| Compound | Symmetry | Functional | Shortest Te–X distance (X in the first shell) [angstrom] | Longest Te bond length in the first coordination shell [angstrom] |
|---|---|---|---|---|
| IrTe2 | C2/m | DFT (r2SCAN) | 2.614 | 2.971 |
| Sn4SSeTe2 | Pm | DFT (r2SCAN) | 2.955 | 3.538 |
| Na2MnSnTe4 | Cm | DFT (PBE) | 2.790 | 3.390 |
| Ge8S3Se2Te3 | C2/m | DFT (r2SCAN) | 2.819 | 3.136 |
| ordered Cd0.75Hg0.25Te | Cm | DFT (PBEsol) | 2.810 | 2.824 |
| Tl2SnTe3 | C2/m | rev-vdW-DF2 | 2.760 | 2.850 |